Computed values

We ran PBE on intermetallic Ru5Pt3Ag2 in Cmmm (uniaxially strained by -1.5% along [100]) and found that its net magnetic moment is 0.11 μB/atom.
When GeSn5C2 in R3m is calculated with PBEsol, the density of states within about 0.2 eV of the Fermi level is 0.328 states/eV per atom.